Computed values

Within DFT-PBEsol, rutile TiO2 with 1 Mg for Ti and 1 W for Ti in 8 formula units (lowest arrangement found, stress-free, space group P1, the ideal rutile cell's axes a ≤ b, single domain at 0 K and fixed strain) (remark: the same calculation in r2SCAN+rVV10 missed its lab check; the cell is polar, so this may be a frozen ferroelectric's response; undoped rutile TiO2 comes out much too soft) is found to have a mean static permittivity of 97.8, a static permittivity along a of 91.2, a static permittivity along b of 106 and a static permittivity along c of 96.3.
Within DFT (r2SCAN), Ce-doped o-HfO2 (Pca2₁) at 12.5% of the cation sites, with the dopants layered in successive adjacent cation planes perpendicular to b (Hf28Ce4O64 supercell, cell shape and volume relaxed to zero stress) is found to have a mean static permittivity (at fixed strain) of 24.8, a static permittivity along the long axis a (at fixed strain) of 21.3, a static permittivity along b (at fixed strain) of 26.2 and a static permittivity along the polar axis c (at fixed strain) of 27.0.
Within DFT-PBEsol, tetragonal (P42/nmc) ZrO2 with Al on 6.25% of the cation sites, Sc on 6.25% of the cation sites and compensating vacancies on 3.12% of the O sites (stress-free, one quasi-random Zr28Al2Sc2O62 cell) (remark: the same calculation in r2SCAN+rVV10 missed its lab check; the tetragonal cell is distorted, and is tetragonal only on average) is found to have a mean static permittivity (at fixed strain) of 34.0, a lowest principal static permittivity (at fixed strain) of 25.3, a middle principal static permittivity (at fixed strain) of 35.1 and a highest principal static permittivity (at fixed strain) of 41.6.
Within DFT (r2SCAN), tetragonal (P42/nmc) ZrO2 with Ti on 3.12% of the cation sites (stress-free, one quasi-random Zr31TiO64 cell) (remark: the same calculation in r2SCAN+rVV10 missed its lab check) is found to have a mean static permittivity (at fixed strain) of 54.8, a lowest principal static permittivity (at fixed strain) of 18.3, a middle principal static permittivity (at fixed strain) of 72.4 and a highest principal static permittivity (at fixed strain) of 73.7.
Within DFT (r2SCAN), P21/c monoclinic HfO2 doped with Zr on 50% of cation sites, dopants filling adjacent cation planes in turn, planes normal to b of the polar phase (Hf16Zr16O64 supercell, cell shape and volume relaxed to zero stress) is found to have a mean static permittivity (at fixed strain) of 18.8, a lowest principal static permittivity (at fixed strain) of 15.5, a middle principal static permittivity (at fixed strain) of 19.6 and a highest principal static permittivity (at fixed strain) of 21.4.
Within hybrid DFT (HSE06), Er-doped tetragonal (P42/nmc) Hf0.5Zr0.5O2 with Er on 18.8% of cation sites and compensating vacancies on 4.69% of O sites (fully relaxed, single Hf13Zr13Er6O61 SQS) (remark: the same calculation in r2SCAN+rVV10 missed its lab check; the tetragonal cell is distorted, and is tetragonal only on average; nearer to cubic than to tetragonal) is found to have a mean static permittivity (at fixed strain) of 29.2, a lowest principal static permittivity (at fixed strain) of 25.3, a middle principal static permittivity (at fixed strain) of 26.1 and a highest principal static permittivity (at fixed strain) of 36.1.
tetragonal ZrO2 (P42/nmc) (coherent with the (001) plane of the polar phase at -2% biaxial strain, in its own most stable orientation) was studied in DFT (r2SCAN) (remark: the same calculation in r2SCAN+rVV10 missed its lab check), where its mean static permittivity (at fixed strain) equals 42.5, its static permittivity normal to the film (at fixed strain, with its fourfold axis in the film's plane) equals 59.8, its lowest principal static permittivity (at fixed strain) equals 18.1, its middle principal static permittivity (at fixed strain) equals 49.4 and its highest principal static permittivity (at fixed strain) equals 59.8.
Sc/Nb co-substituted ZrO2 (monoclinic, P21/c) with cation fractions of 12.5% and 12.5%, respectively (fully relaxed, single Zr24Sc4Nb4O64 SQS) was studied in DFT-PBEsol, where its mean static permittivity (at fixed strain) equals 22.0, its lowest principal static permittivity (at fixed strain) equals 17.7, its middle principal static permittivity (at fixed strain) equals 23.1 and its highest principal static permittivity (at fixed strain) equals 25.3.
charge-compensated La/Ti co-doped polar orthorhombic Hf0.5Zr0.5O2 (Pca2_1) with La on 6.25% and Ti on 3.12% of cation sites and vacancies on 1.56% of O sites (fully relaxed, single Zr15Hf14La2TiO63 SQS) was studied in DFT (r2SCAN), where its mean static permittivity (at fixed strain) equals 26.1, its static permittivity along the long axis a (at fixed strain) equals 22.5, its static permittivity along b (at fixed strain) equals 27.5 and its static permittivity along the polar axis c (at fixed strain) equals 28.4.
SrHfO3 with the perovskite structure (biaxially strained (110) film, ε = -2%, Pnma structure, apc ≤ bpc, single domain, clamped (constant strain), T = 0 K) was studied in DFT (LDA) (remark: not checked against measurements), where its mean static permittivity equals 24.2, its static permittivity normal to the film equals 27.7, its static permittivity along a equals 25.4, its static permittivity along b equals 25.4 and its static permittivity along c equals 22.0.
B-doped monoclinic Hf0.5Zr0.5O2 (P21/c) with B on 12.5% of cation sites and charge-compensating vacancies on 3.12% of O sites (fully relaxed, single Hf14Zr14B4O62 SQS) was studied in DFT-PBEsol, where its mean static permittivity (at fixed strain) equals 17.2, its lowest principal static permittivity (at fixed strain) equals 15.0, its middle principal static permittivity (at fixed strain) equals 17.7 and its highest principal static permittivity (at fixed strain) equals 18.9.
anatase TiO2 with 1 Al for Ti and 1 interstitial Li in 8 formula units (lowest arrangement found, stress-free, space group P222, the ideal anatase cell's axes a ≤ b, single domain at 0 K and fixed strain) was studied in DFT-PBEsol (remark: the same calculation in r2SCAN+rVV10 missed its lab check), where its mean static permittivity equals 53.4, its static permittivity along a equals 63.9, its static permittivity along b equals 63.9 and its static permittivity along c equals 32.6.
Ge-doped polar orthorhombic ZrO2 (Pca2₁) with Ge on 6.25% of cation sites ((111) film, +2% biaxial strain, one Zr30Ge2O64 SQS) was studied in DFT-PBEsol (remark: not checked against measurements), where its mean static permittivity (at fixed strain) equals 32.0, its static permittivity normal to the film (at fixed strain) equals 33.5, its mean optical permittivity equals 5.43, its static permittivity along the long axis a (at fixed strain) equals 21.8, its static permittivity along b (at fixed strain) equals 34.9 and its static permittivity along the polar axis c (at fixed strain) equals 39.4.
Within DFT (LDA), Al-substituted polar orthorhombic HfO2 with Al on 6.25% of cation sites and 1.56% of the O sites vacant to compensate it (fully relaxed, single Hf30Al2O63 SQS) is found to have a mean static permittivity (at fixed strain) of 23.2, a static permittivity along the long axis a (at fixed strain) of 19.7, a static permittivity along b (at fixed strain) of 23.6 and a static permittivity along the polar axis c (at fixed strain) of 26.3.
Within r2SCAN+rVV10, Ca-doped monoclinic HfO2 (P21/c) with Ca on 6.25% of cation sites and charge-compensating vacancies on 3.12% of O sites (Hf30Ca2O62 SQS supercell, one configuration, matched to the polar phase's (001) plane at +2% biaxial strain, own lowest-energy orientation) (remark: not checked against measurements) is found to have a mean static permittivity (at fixed strain) of 16.9, a static permittivity normal to the film (at fixed strain, with its long axis in the film's plane and its twofold axis in the film's plane) of 18.8, a mean optical permittivity of 4.44, a lowest principal static permittivity (at fixed strain) of 14.7, a middle principal static permittivity (at fixed strain) of 17.2 and a highest principal static permittivity (at fixed strain) of 18.9.
Within DFT (r2SCAN), In-doped monoclinic HfO2 (P21/c) with In on 6.25% of cation sites and charge-compensating vacancies on 1.56% of O sites (fully relaxed, single Hf30In2O63 SQS) is found to have a mean static permittivity (at fixed strain) of 17.4, a lowest principal static permittivity (at fixed strain) of 14.4, a middle principal static permittivity (at fixed strain) of 18.1 and a highest principal static permittivity (at fixed strain) of 19.5.
SrSnO3 with the perovskite structure ((001)-oriented film under -3% biaxial strain, space group I4/mcm, pseudocubic axes with a ≤ b, single domain, 0 K, constant strain) was studied in r2SCAN+rVV10 with PBEsol's Born charges and ε∞ (remark: not checked against measurements), where its mean static permittivity equals 15.4, its static permittivity normal to the film equals 16.4, its static permittivity along a equals 14.8, its static permittivity along b equals 14.8 and its static permittivity along c equals 16.4.
Within DFT-PBEsol, polar orthorhombic (Pca21) HfO2 with Sc on 6.25% of the cation sites and compensating vacancies on 1.56% of the O sites ((001) film at +1% biaxial strain, one quasi-random Hf30Sc2O63 cell) (remark: not checked against measurements) is found to have a mean static permittivity (at fixed strain) of 23.2, a static permittivity normal to the film (at fixed strain) of 23.4, a mean optical permittivity of 5.09, a static permittivity along the long axis a (at fixed strain) of 20.6, a static permittivity along b (at fixed strain) of 25.5 and a static permittivity along the polar axis c (at fixed strain) of 23.4.
Within DFT-PBEsol, Ca-doped tetragonal (P42/nmc) ZrO2 with Ca on 9.38% of cation sites and compensating vacancies on 4.69% of O sites (fully relaxed, single Zr29Ca3O61 SQS) (remark: the same calculation in r2SCAN+rVV10 missed its lab check; the tetragonal cell is distorted, and is tetragonal only on average) is found to have a mean static permittivity (at fixed strain) of 36.9, a lowest principal static permittivity (at fixed strain) of 29.0, a middle principal static permittivity (at fixed strain) of 36.4 and a highest principal static permittivity (at fixed strain) of 45.3.
m-phase HfO2 with P21/c symmetry (coherent with the (101) plane of the polar phase at -3% biaxial strain, in its own most stable orientation) was studied in DFT (LDA) (remark: not checked against measurements; the monoclinic phase is strongly distorted), where its mean static permittivity (at fixed strain) equals 21.9, its static permittivity normal to the film (at fixed strain, with its long axis at about 45° to the film's normal, its twofold axis in the film's plane and the normal within its acute angle) equals 19.1, its mean optical permittivity equals 4.98, its lowest principal static permittivity (at fixed strain) equals 15.8, its middle principal static permittivity (at fixed strain) equals 19.4 and its highest principal static permittivity (at fixed strain) equals 30.6.
monoclinic (P21/c) Hf0.5Zr0.5O2 with La on 12.5% of the cation sites and compensating vacancies on 3.12% of the O sites (stress-free, one quasi-random Hf14Zr14La4O62 cell) was studied in DFT-PBEsol, where its mean static permittivity (at fixed strain) equals 20.5, its lowest principal static permittivity (at fixed strain) equals 17.7, its middle principal static permittivity (at fixed strain) equals 21.1 and its highest principal static permittivity (at fixed strain) equals 22.8.
Within r2SCAN+rVV10, Zr-doped polar orthorhombic HfO2 (Pca2₁) with Zr on 25% of cation sites (fully relaxed, single Hf24Zr8O64 SQS) is found to have a mean static permittivity (at fixed strain) of 21.9, a static permittivity along the long axis a (at fixed strain) of 19.4, a static permittivity along b (at fixed strain) of 23.8 and a static permittivity along the polar axis c (at fixed strain) of 22.5.
Within DFT-PBEsol, polar o-Hf0.5Zr0.5O2 co-doped on the cation sublattice with Y (6.25%) and Ta (6.25%) ((001) film, +2% biaxial strain, one Hf14Zr14Y2Ta2O64 SQS) (remark: not checked against measurements) is found to have a mean static permittivity (at fixed strain) of 27.8, a static permittivity normal to the film (at fixed strain) of 27.6, a mean optical permittivity of 5.32, a static permittivity along the long axis a (at fixed strain) of 23.1, a static permittivity along b (at fixed strain) of 32.6 and a static permittivity along the polar axis c (at fixed strain) of 27.6.
Within DFT (r2SCAN), Ce-doped polar orthorhombic Hf0.5Zr0.5O2 (Pca2₁) with Ce on 12.5% of cation sites ((001) film, +2% biaxial strain, one Hf14Zr14Ce4O64 SQS) (remark: not checked against measurements) is found to have a mean static permittivity (at fixed strain) of 29.5, a static permittivity normal to the film (at fixed strain) of 31.4, a mean optical permittivity of 5.14, a static permittivity along the long axis a (at fixed strain) of 23.7, a static permittivity along b (at fixed strain) of 33.5 and a static permittivity along the polar axis c (at fixed strain) of 31.4.